{"formula": "(101) face of alpha-cristobalite SiO2 carrying 4.9 hydroxyls per square nanometre as single silanols", "case": "C atom (in a molecule with no bond to the surface; bonded to 3 H and C; one of 2 alike) of intact adsorbed SiHMe(OEt)2, adsorbed at a surface density of 0.61 × 10¹⁴ per cm²", "xc": "r2SCAN ΔSCF on r2SCAN+rVV10 geometries", "remark": "its lab check passed, but had no case like this", "C 1s core ionization energy (relative to the vacuum level of the surface with no adsorbate, calibrated using one experimental peak) [eV]": 290.55}
{"formula": "amorphous In-Ga-Zn oxide (In:Ga:Zn = 3:1:1)", "case": "In atom (bonded to 5 O; 3.90 Å from the defect) at an O vacancy holding two H (charge 0; as two H on metals; the missing O was bonded to 2 In and 1 Ga; nearest metals In at 1.8 Å, Ga at 2.0 Å, In at 2.9 Å, Zn at 3.1 Å and In at 3.3 Å)", "xc": "r2SCAN", "remark": "not checked against measurements; a learned potential made the glass; includes a lasting rearrangement of the glass; with the core hole its sign may differ", "initial-state chemical shift of the In 1s binding energy from its mean in the defect-free film [eV]": 0.23, "change in the atom's initial-state In 1s binding energy on introducing the defect [eV]": -0.15}
{"formula": "3C-SiC(001)-2x1, H-covered except at the site", "case": "reaction SiHCl(g) → SiHCl* (addition to dangling bonds; the Si atom bridges the two sites) at the two atoms of one dimer (bare Si and bare Si), 1.52 nm² surface cell", "xc": "r2SCAN+rVV10", "remark": "not checked against measurements", "product energy referenced to the separated reactants, at the energetically preferred site found [eV]": -3.53}
{"formula": "SiH4* dissociation into SiH3* and H* on Si-terminated Mo3Si(110) with 6.7 preadsorbed I atoms per nm²", "case": "surface cell area 1.35 nm²", "xc": "harmonic transition-state theory on r2SCAN+rVV10//rev-vdW-DF2", "remark": "the same calculation in rev-vdW-DF2 missed its lab check on clean surfaces' barriers; the layer rearranges into a higher form than its reference, and a lower one may exist", "log10 of the backward rate constant in site⁻¹ s⁻¹ at 300 °C and unit coverages": 9.4, "log10 of the reactive sticking probability at 300 °C, assuming no blocking by the layer": -8.5}
{"formula": "gas-phase ligand exchange Hf(N(CH3)2)4 + AlH(CH3)2 → HfH(N(CH3)2)3 + Al(N(CH3)2)(CH3)2", "xc": "ωB97X-D3(BJ)", "Hf–N bond distance (reacting bond, first reactant) [Å]": 2.05, "Mayer bond order of the first reactant's reacting hafnium–nitrogen bond": 1.04, "Hf Hirshfeld charge (first reactant) [e]": 0.70, "Al–H interatomic distance for the bond undergoing reaction in the second reactant [Å]": 1.59, "MBO of the reacting Al–H bond in reactant 2": 0.94, "charge on the aluminum centre in the second reactant by Hirshfeld partitioning [e]": 0.55}
{"formula": "(100) ScF3 at the fivefold site", "case": "ligand transfer F* + HI → I* + HF, which hands I to a top Sc atom (originally bonded to 5 F), 1.62 nm² surface cell", "xc": "HSE06-D3(BJ)//r2SCAN+rVV10", "remark": "r2SCAN+rVV10 missed its lab check on barriers; a barrierless path may exist; a higher saddle may lie on the way; the saddle covers only a later part of the step; the saddle covers only part of the step; the saddle may be that of another motion", "reverse barrier from the adsorbed products [eV]": 0.08}
{"formula": "the sublimation 1/2 Mn2(C8H20O4Sb)4(s) → MnC16H40O8Sb2(g)", "case": "molecular crystal, space group P-1, 1 formula unit per primitive cell", "xc": "r2SCAN-D4//rev-vdW-DF2", "remark": "the same calculation in rev-vdW-DF2 missed its lab check on differences between like compounds", "sublimation energy excluding zero-point and thermal contributions [kJ/mol]": 196.8, "Δ_subH at 298 K (approximated by static Δ_subE − 2RT) [kJ/mol]": 191.9}
{"formula": "monoclinic ZrO2", "sg": "P21/c", "case": "Ca on Zr's site next to a vacancy of O, charge 0, on the O site with 3 Zr at 2.05 to 2.16 Å", "xc": "r2SCAN", "remark": "such values missed their lab check, which had only other elements", "initial-state Zr 3d core-level binding energy shift relative to the pristine crystal for an atom 2.8 Å from the defect center [eV]": -0.10, "initial-state Zr 3d core-level binding energy shift relative to the pristine crystal for an atom 3.2 Å from the defect center [eV]": 0.18, "initial-state Zr 3d core-level binding energy shift relative to the pristine crystal for an atom 3.8 Å from the defect center [eV]": -0.15, "initial-state Zr 3d core-level binding energy shift relative to the pristine crystal for an atom 5.2 Å from the defect center [eV]": 0.30}
{"formula": "(1-102) face of alpha-phase Al2O3, hydroxylated to 4.1 terminally bound and 4.1 bridge-bonded OH per nm²", "case": "C atom (bonded to 2 H, O and C) of intact adsorbed EtOH, adsorbed at a surface density of 0.82 × 10¹⁴ per cm²", "xc": "HSE06 ΔSCF on r2SCAN+rVV10 geometries", "C 1s core ionization energy (relative to the vacuum level of the surface with no adsorbate, calibrated using one experimental peak) [eV]": 291.86}
{"formula": "ZrO2 (orthorhombic, Pca21, polar) with 1.56% of the anions replaced by N and 1.56% by Cl", "case": "relaxed lattice, Zr32O62NCl simulation cell", "xc": "HSE06 on r2SCAN+rVV10 geometries", "remark": "not checked against measurements", "calculated energy gap (counting any defect levels) [eV]": 5.12}
{"formula": "[WO2F2(H2O)2]/[WOF2(OH)2]⁻ + H2O couple in water", "xc": "ωB97M-V/SMD//B3LYP-D4 with no outer waters and a literature proton hydration energy", "remark": "this method missed its lab check; the method's mean absolute error on like measurements is 0.49 V", "standard reduction potential vs. SHE [V]": -0.32}
{"formula": "a-In-Zn-O (cation ratio In:Zn = 1:5)", "case": "O atom (neighbours Zn at 1.99 Å (which has 4 O), Zn at 2.01 Å (3 O), Zn at 2.02 Å (4 O), In at 2.19 Å (5 O); 2.57 Å from the defect) at an O vacancy with one H 3.3 Å away (charge 0; as H on metal; the missing O was bonded to 4 Zn; the metals nearest to the vacant site are In at 1.8 Å, Zn at 2.0 Å, Zn at 2.1 Å, In at 2.5 Å and Zn at 3.4 Å)", "xc": "LAK on r2SCAN geometries", "remark": "a learned potential made the glass; it may ionize in a larger cell; this form is never the stable one in HSE06", "s-channel spin population in the atom's projector augmented-wave sphere [electrons]": 0.008, "α minus β p-electron population in the atom's PAW sphere [electrons]": 0.057}